crystal & space group & case & functional & remark & result \\
\hline
hydroxylated bixbyite Y2O3(111), with 3.1 bridging OH per nm², after adsorbing 1.0 HF per nm² & - & removal of one surface atom as H2O(g), 1.94 nm² cell & RPBE//r²SCAN+rVV10 & not checked against measurements; an upper bound & removal energy (at the easiest site found, with any ligands taken from the surface) 0.79 eV \\
unsupported 6-cation-layer ZrO$_2$ (001) slab cleaved from the tetragonal P42/nmc phase & - & indexed on a 3.6 × 3.6 × 5.2 Å cell, with 1 H2O taken up on each face per 26 Å² cell & one-shot HSE06 on r²SCAN+rVV10 orbitals and geometries & not checked against measurements; the film left that phase as it relaxed, and what it became depends on the search & excess energy per surface area (mean of both faces, relative to the crystal and free H2O at 0 K) 0.241 J/m²; energy relative to the bulk monoclinic (P21/c) phase and free H2O at 0 K 161.4 meV per cation \\
I⁻ + WI⁺ ion-pair channel of gas-phase WI$_2$ under electron impact & - & - & ωB97M-V//ωB97X-D3(BJ) & not checked against measurements & thermochemical threshold energy at 0 K 7.83 eV \\
model 2 of the a-SiO$_2$/a-InGaZnO$_4$ interface with a nearby O vacancy and added S & - & 0.4 Å into the amorphous SiO2 from interface 1 & HSE06 hybrid DFT & one site in one model & net spin moment (charge state +2) 0.00 μB; length of the S atom's shortest bond, to O (charge state +2) 1.642 Å; intrinsic atomic orbital (IAO) charge of the S atom (charge state +2) 0.21 e \\
SiO$_2$(101) surface (α-cristobalite) bearing 4.9 OH/nm² as single silanols & - & reaction O-Mo(NtBu)2(NMe2)* + O → O-Mo(NtBu)2(NMeCH2)* + OH (hydrogen abstraction by a radical; following O-H* + Mo(NtBu)2(NMe2)2 → O-Mo(NtBu)2(NMe2)* + HNMe2; the grafted Mo is bonded to one O of the surface), 1.63 nm² cell & RPBE//r²SCAN+rVV10 & not checked against measurements & reaction energy (from the separated reactants to the separated products) -0.57 eV; reaction energy (from the separated reactants to the separated products, at the best site found) -0.81 eV \\
adsorbate-free (111) surface of CoSi$_2$ whose outermost trilayer is Si-Co-Si & - & inhibitor layer of butanethiol (bound by BuSH → C4H9S* + H*), 1.10 nm² cell & rev-vdW-DF2//r²SCAN+rVV10 & r2SCAN+rVV10 missed its lab check on layers' densities and losses & reaction energy per added molecule (from 0 to 0.9 per nm²) -2.06 eV; reaction energy per added molecule (from 0.9 to 1.8 per nm²) -2.07 eV; reaction energy per added molecule (from 1.8 to 2.7 per nm²) -1.90 eV; reaction energy per added molecule (from 2.7 to 3.6 per nm²) -1.45 eV; reaction energy per added molecule (from 3.6 to 4.6 per nm²) -1.03 eV \\
amorphous InGaZnO4 & - & O atom (bonded to 2 Ga and 1 Zn; 3.92 Å from the defect) at interstitial H (charge -1; as a hydroxyl; nearest metals Zn at 2.4 Å, Ga at 2.5 Å, Ga at 2.7 Å, Zn at 2.9 Å and Zn at 2.9 Å) & r2SCAN meta-GGA & not checked against measurements; a learned potential made the glass; it may ionize in a larger cell; metals trap two of the electrons, and in HSE06 such forms are almost never as stable as charge +1; without the cell's charged background, about 0.2 eV higher per unit of positive charge; with the core hole its sign may differ & initial-state O 1s binding-energy shift (relative to its element's mean in the defect-free film) 0.15 eV; initial-state O 1s binding-energy shift (relative to the same atom without the defect) -0.22 eV \\
the aqueous cleavage of the Ge-S bond of Ge(OH)3-SGeH3 (a cluster model of sulfur-passivated germanium) by HF & - & 3 further explicit waters, etchant at 1 mol/L, associative path & PBE0-D3(BJ)/SMD//B3LYP-D4 & this method missed its lab check & Gibbs energy of the reactant complex relative to the separated reactants (25 °C) 22.7 kJ/mol; Gibbs energy of the first transition state relative to the separated reactants (Ge-F forms, 25 °C) 68.5 kJ/mol; Gibbs energy of the intermediate relative to the separated reactants (adduct, 25 °C) 17.5 kJ/mol; Gibbs energy of the second transition state relative to the separated reactants (Ge-S breaks and 2 H transfers, 25 °C) 77.9 kJ/mol; Gibbs energy of the product complex relative to the separated reactants (25 °C) 34.8 kJ/mol \\
splitting of adsorbed O$_2$ into 2 adsorbed oxygen atoms on the ruthenium (10$\bar{1}$5) surface carrying 5.9 C$_2$H$_5$ species per square nanometer & - & 1.35 nm² cell & rev-vdW-DF2 & not checked against measurements; it may split as it lands; the layer rearranges into a lower form than its reference; the layer has a lower arrangement that the search missed; the search may have missed a lower arrangement of the layer & reaction energy (each species adsorbed separately) -3.47 eV \\
amorphous HfO2 with 6.7 OH per nm² & - & reaction MoCl5 → MoCl4* + Cl* at a full inhibitor layer of aniline (bound by aniline + OH* → C6H6N* + H2O; 4.2 per nm²), less one molecule per cell,, 1.19 nm² cell & optB88-vdW//r²SCAN+rVV10 & not checked against measurements; in the adsorbed product the ligand only bridges to the surface; one patch of a glass that a learned potential made & reaction energy (from the separated reactants to the adsorbed products) -1.24 eV \\
antipolar orthorhombic (Pbca) ZrO2 with Gd on 3.12% of the cation sites, Ga on 3.12% of the cation sites and compensating vacancies on 1.56% of the O sites & - & stress-free, one quasi-random Zr30GdGaO63 cell & r²SCAN+rVV10 & - & mean Bader charge of Gd 2.21 e; mean Bader charge of Zr 2.69 e; mean Bader charge of Ga 2.00 e; mean Bader charge of O -1.35 e \\
Si–Si bond cleavage in the silicon cluster model Si(SiH$_3$)$_2$(OH)-SiH$_3$ by HF with HCl in aqueous solution & - & 3 further explicit waters, etchant at 1 mol/L, its parts already together, associative path & ωB97M-V/SMD//B3LYP-D4 & this method missed its lab check & Gibbs energy barrier at 25 °C (largest rise from the reactants or any minimum reached first) 117.0 kJ/mol; log10 of the Eyring rate per bond in s⁻¹ (25 °C, 1 mol/L of preassociated etchant) -7.7 \\
Sc,F-codoped polar orthorhombic ZrO$_2$ (Pca2₁) with Sc on 3.12% of cation sites and F on 1.56% of anion sites & - & stress-free, one quasi-random Zr31ScO63F cell & HSE06 hybrid DFT & not checked against measurements & mean optical permittivity 4.64 \\
gaseous WCl(NH2)⁺ & - & quartet, cation of: amidochlorotungsten & B2GP-PLYP-D3(BJ)//ωB97X-D3(BJ) & the doublet is spin-contaminated, so the true gap may differ much & electronic energy of the doublet relative to the quartet 0.54 eV \\
amorphous Ga-Zn oxide (Ga:Zn = 1:2) & - & O atom (neighbours Zn at 1.90 Å (which has 4 O), Zn at 1.92 Å (4 O), Zn at 2.01 Å (4 O), Zn at 2.08 Å (3 O); 3.35 Å from the defect) at an O vacancy (charge +1; the missing O was bonded to 1 Ga and 2 Zn; nearest metals Zn at 1.7 Å, Ga at 1.9 Å, Zn at 2.5 Å, Zn at 3.4 Å and Zn at 3.4 Å) & HSE06 on r²SCAN geometries & a learned potential made the glass; this form is never the stable one in HSE06 & net s spin on the atom (in its PAW sphere) 0.003 electrons; net p spin on the atom (in its PAW sphere) 0.042 electrons \\
gas-phase dissociation ZrEtCl2 → ZrCl2 + C2H5 & - & - & r²SCAN-D4//ωB97X-D3(BJ) & not checked against measurements & bond dissociation energy at 0 K 2.85 eV \\
substitutional nitrogen impurity (N_O) in amorphous In-Ga-Zn-O of composition In:Ga:Zn = 4:1:1 & - & at an O site originally bonded to In at 2.07 Å, In at 2.10 Å, In at 2.23 Å & HISS & a learned potential made the glass; not checked against measurements, and a related check on crystals missed; a single hole may be bound too weakly; one site in one model & transition level below conduction band (+1/0) 0.16 eV; transition level below conduction band (0/-1) 0.54 eV; transition level above valence band (+1/0) 2.94 eV; transition level above valence band (0/-1) 2.56 eV \\
an isolated pair of neutral Te and Ta atoms & - & lowest electronic state found, head-on collision, by centre-of-mass energy & scalar-relativistic r²SCAN & not checked against measurements & distance of closest approach (at 300 eV) 0.995 Å; distance of closest approach (at 1000 eV) 0.744 Å; distance of closest approach (at 3000 eV) 0.548 Å \\
(100) HfF$_4$ & - & reaction Hf* + 4 F* + 2 H(Me2amd)(g) → Hf vacancy + HfF2(Me2amd)2(g) + 2 HF(g) (Me2amd = N,N'-dimethylacetamidinate) at a top Hf atom (originally bonded to 6 F), 1.52 nm² cell & HSE06-D3(BJ)//r²SCAN+rVV10 & r2SCAN+rVV10 missed its lab check on which materials etch & overall reaction energy per atom removed 3.75 eV \\
hydroxylated hexagonal La2O3(0001), with 10.0 OH per nm² & - & reaction O-H* + O-Hf(C5H5)(NMe2)2* → (O)2Hf(C5H5)(NMe2)* + HNMe2 (later ligand exchange; following O-H* + HfCp(NMe2)3 → O-Hf(C5H5)(NMe2)2* + HNMe2; the grafted Hf is bonded to one O and one OH of the surface), 1.20 nm² cell & r²SCAN+rVV10 & not checked against measurements & reaction energy (to the separated products) 0.50 eV; reaction energy (to the separated products, at the best site found) 0.43 eV; reaction energy (to the adsorbed products, before desorption) -0.16 eV; desorption energy of the gaseous product 0.66 eV \\
SiMe2(NMe2)2 adsorbed on bare β-Ga2O3(010) & - & coverage 0.73 per nm², intact & ωB97M-V//r²SCAN+rVV10 & not checked against measurements; the surface is metastable, as it has a lower form; at best metastable, as a reacted form is lower in r2SCAN+rVV10 & adsorption energy (negative if bound) -2.80 eV \\
gas-phase dissociative ionization e⁻ + AlH3(NEtMe2) → AlH3⁺ + NEtMe2 + 2 e⁻ & - & - & CCSD(T)//ωB97X-D3(BJ) & not checked against measurements & thermochemical threshold energy at 0 K 11.84 eV \\
BN & F-43m & Al on B's site, neutral & HSE06 (partly with r²SCAN force constants) + T-matrix & not checked against measurements & resonant phonon-scattering frequency 11 THz \\
gas-phase dissociative electron attachment e⁻ + Ge(vinyl) → Ge⁻ + C2H3 & - & - & PBE0-D3(BJ)//ωB97X-D3(BJ) & not checked against measurements & thermochemical threshold energy at 0 K 1.70 eV \\